First-principles data

Crystal; Space group; System; Functional; Remark; Highest-frequency Γ mode without LO–TO splitting [cm⁻¹]
BaO₆SW; P3; -; HSE06; without LO-TO splitting; 1040
VW; Fd-3m; -; PET-OMat-S (machine-learned potential); without LO-TO splitting; 282
NbIrCoAl; F-43m; -; PET-OMat-S (machine-learned potential); without LO-TO splitting; 285
AuCuAsO4; I-4; -; GGA-PBEsol; without LO-TO splitting; 713
Cd₃Mg₂Se₆Zn; P4̄m2; -; GGA-PBEsol; without LO-TO splitting; 320
CdIn₂O₆Sn; R3̄; -; GGA-PBEsol; without LO-TO splitting; 636
In₃N₂PSc₆; C2/m; -; PET-OMat-S (machine-learned potential); without LO-TO splitting; 442
Cd₃SeTe₂; P3̄m1; -; r²SCAN; without LO-TO splitting; 140
Ru3PtAl4; Pmmm; -; GGA-PBEsol; without LO-TO splitting; 355
Ag2AuTlTiSe4; P-42m; -; HSE06; without LO-TO splitting; 311
NbP2; C2/m; -1% biaxial strain in the (001) plane; GGA-PBEsol; without LO-TO splitting; 442
F₆In₂Zr; C2/m; -; r²SCAN; without LO-TO splitting; 579
CuS₃ScSn; P2₁/m; -; GGA-PBEsol; without LO-TO splitting; 305
Ba₂NiO₆Se; Fm3̄m; -; PET-OMat-S (machine-learned potential); "not the ground state; without LO-TO splitting"; 596
Cd₄S₆SeZn₃; R3m; (0001) in-plane biaxial strain of -0.5%; Stillinger-Weber (force field); without LO-TO splitting; 448
Ag₂GePbSr; Imm2; fixed SrAg₂GaGe cell; PET-OMat-S (machine-learned potential); without LO-TO splitting; 241
CoFe₂Mn; R3̄m; -; GGA-PBEsol; "doubtful; without LO-TO splitting"; 261
CuIrS₄Sn; Imma; -; PET-OMat-S (machine-learned potential); without LO-TO splitting; 368
AlGaIn₂Se₄; P1; (001) in-plane biaxial strain of -0.8%; GGA-PBEsol; without LO-TO splitting; 375
HfO₃Y₂; I4/mmm; -; GGA-PBEsol; without LO-TO splitting; 463
CuV₃; Cmmm; P = 20 GPa; PET-OMat-S (machine-learned potential); without LO-TO splitting; 331
AlAsIn₃Sb₃; Pmm2; -; PET-OMat-S (machine-learned potential); without LO-TO splitting; 299
BaBr₆Ca₂; P3̄1m; uniaxially strained by +1.2% along [0001]; HSE06; without LO-TO splitting; 206
NiYZn₄; R3m; -; r²SCAN; without LO-TO splitting; 275
4H-Ag; -; (0001) in-plane biaxial strain of +1%; HSE06; without LO-TO splitting; 151
BHfPt₃; Pm3̄m; -; HSE06; without LO-TO splitting; 493
Fe₂Si; P3̄m1; -; PET-OMat-S (machine-learned potential); without LO-TO splitting; 364
AgAuInSn; I4̄m2; -; HSE06; without LO-TO splitting; 136
AlCu₂; C2/m; -; EAM (force field); "doubtful: it relaxed to a cell whose proportions differ from the given one's by over 8%; without LO-TO splitting"; 310
MgGeSe2; P63mc; -; rVV10; without LO-TO splitting; 302
CsFH₂Sr; P4/mmm; P = 1 GPa; PET-MAD-S 1.6 (machine-learned potential); without LO-TO splitting; 1133
GeLaRu₂Si; I4mm; -; GGA-PBEsol; without LO-TO splitting; 391